{"compound": "Tl2TeCl2Br4(001) surface", "space_group": "#12", "system": "12.1 Å film", "method": "WC", "electron affinity [eV]": 4.19}
{"compound": "CaTlSCl", "space_group": "R3m", "system": "sheet, 2 layers", "method": "LDA", "remark": "doubtful", "electron affinity [eV]": 6.22}